Calculated properties

At the r2SCAN+D3(BJ) level, a two-dimensional structure of PtSSe [Cm, no. 8] (1-layer slab) (remark: doubtful) shows an electron affinity (EA) of 4.4 eV.

At the r2SCAN meta-GGA level, the (10-10) surface of MgCd2Se3 [P-3m1] (3.4 Å film) shows an electron affinity (EA) of 4.3 eV.

According to DFT (PBEsol), the NbYBa$_2$O$_6$(110) surface [Fm-3m, no. 225] (8.9 Å slab) has an electron affinity (EA) of 3.0 eV.

At the HSE03 level, the SnCaBa(001) surface [Pnma, no. 62] (14.3 Å slab) shows an electron affinity (EA) of 1.9 eV.

According to DFT (PBEsol), the Sr$_2$TeBr$_2$(11-20) surface [P-3m1, no. 164] (4.7 Å slab) has an electron affinity (EA) of 2.3 eV.

According to GAM, the GaAcF$_6$(11-20) surface [R-3m, no. 166] (10.7 Å slab) has an electron affinity (EA) of 2.7 eV.

According to AM05, a neutral Te-on-S antisite in a sheet of Hf3S3Se2Te (36-atom cell) (remark: doubtful) has an electron affinity (EA) of 5.0 eV.

At the HSE06 hybrid DFT level, the Al$_4$N$_2$PAs(11-20) surface [P3m1, no. 156] (7.0 Å slab) shows an electron affinity (EA) of 3.3 eV.

At the r2SCAN+D3(BJ) level, a two-dimensional structure of Hf$_5$SSe$_8$Te [Cm, no. 8] (2 ML) shows an electron affinity (EA) of 4.9 eV.

According to HSE12s, Ti incorporated on the Hf sublattice (TiHf) (next to 2 S and 4 Se) in a sheet of Zr$_3$Hf$_2$S$_7$Se$_3$ (1 out of 4) has an electron affinity (EA) of 5.1 eV.

At the HISS+SOC level, the Lu$_2$Ba$_3$O$_6$(101) surface [I4/mmm, no. 139] (12.6 Å slab) shows an electron affinity (EA) of 1.0 eV.

According to DFT (PBEsol), the (010) surface of CuSnSbSe3 [P21/m] (4.0 Å film) has an electron affinity (EA) of 4.2 eV.

According to DFT-LDA, the SnTi$_2$O$_6$(10-10) surface [P-31m, no. 162] (13.0 Å slab) has an electron affinity (EA) of 5.3 eV.

According to HSE06 hybrid DFT, a (10-10) film of MgCd2S3 (about 10 Å thick ({211} on the underlying cubic axes), with Zn for the outermost Cd) has an electron affinity (EA) of 4.2 eV.

At the HSE12s level, the Cu$_2$SiS$_3$(010) surface [Fdd2, no. 43] (11.0 Å slab) shows an electron affinity (EA) of 4.0 eV.

According to HSE06 hybrid DFT, the Mg$_2$K$_2$Si$_2$O$_7$(10-10) surface [P-31m, no. 162] (4.4 Å slab) has an electron affinity (EA) of 0.9 eV.